[r2SCAN+rVV10] Mg1 Te3 Zn2 [Cc]: frequency of the highest phonon mode = 276 cm^-1, zone-center wavenumber νLO of the highest longitudinal mode = 276 cm^-1, phonon band center = 139 cm^-1, θD (from mean phonon frequency) = 266 K, largest phonon band gap = 56 cm^-1, zero-point vibrational energy = 25.8 meV atom⁻¹
[r2SCAN+U+rVV10] Al2 Br8 Ti1 [C2/c]: frequency of the highest phonon mode = 458 cm^-1, zone-center wavenumber νLO of the highest longitudinal mode = 458 cm^-1, phonon band center = 156 cm^-1, θD (from mean phonon frequency) = 299 K, largest phonon band gap = 130 cm^-1, zero-point vibrational energy = 28.9 meV atom⁻¹
[r2SCAN] B4 Cu1 Li6 O10 [P-1]: frequency of the highest phonon mode = 1543 cm^-1, zone-center wavenumber νLO of the highest longitudinal mode = 1539 cm^-1, phonon band center = 542 cm^-1, θD (from mean phonon frequency) = 1041 K, largest phonon band gap = 153 cm^-1, zero-point vibrational energy = 100.9 meV atom⁻¹
[r2SCAN] H1 K1 N1 O2 P1 [R-3]: frequency of the highest phonon mode = 3326 cm^-1, zone-center wavenumber νLO of the highest longitudinal mode = 3326 cm^-1, phonon band center = 679 cm^-1, θD (from mean phonon frequency) = 1303 K, largest phonon band gap = 1889 cm^-1, zero-point vibrational energy = 126.3 meV atom⁻¹
[r2SCAN] Sr2AlNbO6 [Fm-3m]: frequency of the highest phonon mode = 848 cm^-1, phonon band center = 351 cm^-1, θD (from mean phonon frequency) = 674 K, largest phonon band gap = 113 cm^-1, zero-point vibrational energy = 65.3 meV atom⁻¹, constant-volume specific heat (Cv, 298 K) = 0.492 J/g·K
[r2SCAN] spinel Si3N4: frequency of the highest phonon mode = 1054 cm^-1, zone-center wavenumber νLO of the highest longitudinal mode = 1054 cm^-1, phonon band center = 611 cm^-1, θD (from mean phonon frequency) = 1173 K, largest phonon band gap = 0 cm^-1, zero-point vibrational energy = 113.7 meV atom⁻¹; vs experiment: Si3N4 (phase not stated): Debye temperature = 1150 K
[r2SCAN] Ag1 Cu3 F7 [P-1]: frequency of the highest phonon mode = 527 cm^-1, zone-center wavenumber νLO of the highest longitudinal mode = 527 cm^-1, phonon band center = 241 cm^-1, θD (from mean phonon frequency) = 463 K, largest phonon band gap = 6 cm^-1, zero-point vibrational energy = 44.9 meV atom⁻¹
[r2SCAN+rVV10] Sb10 Se3 [R-3m] (remark: may be too low, without LO-TO splitting): frequency of the highest phonon mode = 183 cm^-1
[r2SCAN] marcasite-type RuSb2 [Pnnm] (remark: may be too low, without LO-TO splitting): frequency of the highest phonon mode = 257 cm^-1
[r2SCAN+U] La2 O10 Ti3 V1 [C222] (remark: has imaginary modes; may be too low, without LO-TO splitting): frequency of the highest phonon mode = 710 cm^-1
[r2SCAN] CrB-type HfAl [Cmcm]: frequency of the highest phonon mode = 407 cm^-1, phonon band center = 201 cm^-1, θD (from mean phonon frequency) = 385 K, largest phonon band gap = 77 cm^-1, zero-point vibrational energy = 37.3 meV atom⁻¹, constant-volume specific heat (Cv, 298 K) = 0.221 J/g·K
[r2SCAN+rVV10] Ag2 Cd1 Ge1 Se2 Te2 [C2]: frequency of the highest phonon mode = 269 cm^-1, zone-center wavenumber νLO of the highest longitudinal mode = 269 cm^-1, phonon band center = 117 cm^-1, θD (from mean phonon frequency) = 225 K, largest phonon band gap = 39 cm^-1, zero-point vibrational energy = 21.8 meV atom⁻¹
[r2SCAN+rVV10] In1 Se1 Te1 Y1 [R3m]: frequency of the highest phonon mode = 212 cm^-1, zone-center wavenumber νLO of the highest longitudinal mode = 211 cm^-1, phonon band center = 101 cm^-1, θD (from mean phonon frequency) = 194 K, largest phonon band gap = 10 cm^-1, zero-point vibrational energy = 18.8 meV atom⁻¹
[r2SCAN+rVV10] Ca5 Ge1 Se6 [C2/m]: frequency of the highest phonon mode = 265 cm^-1, zone-center wavenumber νLO of the highest longitudinal mode = 265 cm^-1, phonon band center = 145 cm^-1, θD (from mean phonon frequency) = 278 K, largest phonon band gap = 0 cm^-1, zero-point vibrational energy = 26.9 meV atom⁻¹
[r2SCAN+rVV10] C4H6CdClN2O4P [P-1]: frequency of the highest phonon mode = 3496 cm^-1, zone-center wavenumber νLO of the highest longitudinal mode = 3496 cm^-1, phonon band center = 929 cm^-1, θD (from mean phonon frequency) = 1782 K, largest phonon band gap = 775 cm^-1, zero-point vibrational energy = 172.8 meV atom⁻¹
[r2SCAN] Al8 Be1 Mg3 O16 [P63mc]: frequency of the highest phonon mode = 986 cm^-1, phonon band center = 490 cm^-1, θD (from mean phonon frequency) = 939 K, largest phonon band gap = 40 cm^-1, zero-point vibrational energy = 91.1 meV atom⁻¹, constant-volume specific heat (Cv, 298 K) = 0.808 J/g·K